{"compound": "indium(II) telluride", "space_group": "R3m", "system": "isolated sheet, number of layers: 2", "method": "LAK", "remark": "doubtful", "EA [eV]": 3.74}
{"compound": "C15 ZrZn2", "space_group": "Fd-3m", "system": "neutral interstitial boron, 24 atoms/cell", "method": "GGA-PBEsol", "average DOS within approximately ±0.4 eV of the Fermi level [states/eV per atom]": 0.759}
{"compound": "Sn2SeS3", "system": "neutral sulfur antisite on the selenium site in a sheet, 36 atoms/cell", "method": "r²SCAN", "EA [eV]": 5.30}
{"compound": "TaSnSe4", "space_group": "P2/m", "system": "isolated sheet, number of layers: 2", "method": "optB88-vdW", "energy of cleavage [J/m²]": 0.37}
{"compound": "Pt2AgCu3(010) surface", "space_group": "Amm2", "system": "5.5 Å thin film", "method": "PET-OMAD-S (machine-learned potential)", "specific surface energy [J/m²]": 1.79}
{"compound": "HfZrC2", "space_group": "P4/mmm", "method": "rev-vdW-DF2", "average DOS within approximately ±0.2 eV of the Fermi level [states/eV per atom]": 0.136}
{"compound": "Cd3Pr", "space_group": "Fm-3m", "method": "GGA-PBE", "remark": "not the ground state", "average volume per atom [Å3/atom]": 24.9}
{"compound": "Si3CGe2(100) surface", "space_group": "I-4m2", "system": "7.2 Å thin film", "method": "GGA-PBEsol", "specific surface energy [J/m²]": 1.00}
{"compound": "ZrSn3S8", "space_group": "R-3m", "system": "phosphorus replacing sulfur (next to 3 Sn), 1 of 16 replaced", "method": "GGA-PBEsol", "substitution energy E_sub [eV]": 1.96}
{"compound": "germanium(II) telluride", "system": "(100)-oriented slab, film thickness ~12 Å", "method": "rev-vdW-DF2", "a-axis lattice constant [angstrom]": 4.230, "lattice constant b [angstrom]": 4.310, "mean distance to the closest neighbouring atom [angstrom]": 2.779, "vertical distance between the top and bottom atoms [angstrom]": 9.136}
{"compound": "ZrNb3(100) surface", "space_group": "Cmmm", "system": "11.5 Å thin film", "measured": "bulk Zr0.25Nb0.75 (alloy): band gap 0 eV (metallic, no gap)", "method": "GGA-PBEsol", "calculated energy band gap [eV]": 0.00}
{"compound": "ZrTa4C5(010) surface", "space_group": "Immm", "system": "9.0 Å thin film", "method": "GGA-PBE", "mean distance to the closest neighbouring atom [angstrom]": 2.167, "film thickness (nucleus to nucleus) [angstrom]": 6.872, "separation of the closest pair of atoms [angstrom]": 2.055}
{"compound": "Co3Au", "space_group": "Pm-3m", "method": "GGA-PBE", "total magnetic moment per atom [μ_B/atom]": 1.29}
{"compound": "CoNi3Si8", "space_group": "Pm-3m", "system": "neutral nickel self-interstitial, 24-atom simulation cell, with respect to the elemental phases", "method": "GGA-PBEsol", "formation enthalpy [eV]": 0.75}
{"compound": "LuAlGa2O6", "space_group": "Cm", "method": "MACE-MPA-0+D3(BJ) (machine-learned potential)", "formation enthalpy [eV per atom]": -2.78}
{"compound": "ZnHg2S2Se", "space_group": "P1", "method": "Stillinger-Weber (force field)", "G_VRH [GPa]": 25.38, "E_Hill [GPa]": 67.80, "highest Γ-point phonon frequency of the simulation cell [cm⁻¹]": 421.3, "energy of mixing ΔE_mix (reference states: Hg3S2Se and Zn3S2Se, both in space group Cm) [meV atom⁻¹]": 8.981}